Calculated properties

With HSE06-D3(BJ)//r2SCAN+rVV10 with a CCSD(T) cluster correction, we obtain for the reaction O-SnMe3* + H2O → O-SnMe2(OH)* + CH4 (co-reactant's ligand exchange; following O-H* + SnMe4 → O-SnMe3* + CH4; the grafted Sn is bonded to one O of the surface) on (101) surface of α-cristobalite SiO2 with 4.9 Q³ silanols per nm² (1.63 nm² cell) (remark: r2SCAN+rVV10 missed its lab check on barriers) an activation barrier (from the adsorbed state) of 1.81 eV, a transition-state energy (relative to the separated reactants) of 1.10 eV and a reverse barrier (from the adsorbed products) of 2.03 eV.